DFT results

## clean InP(001)-2×4 with mixed dimers, neutral S atom on P's site, 2.77 nm² cell
HSE06-D3(BJ)//r2SCAN+rVV10 results
remark: r2SCAN+rVV10 missed its lab check
segregation energy from the seventh atomic layer to the top atomic layer (negative if favourable): -0.77 eV
segregation energy from the seventh atomic layer to the third atomic layer (negative if favourable): -0.63 eV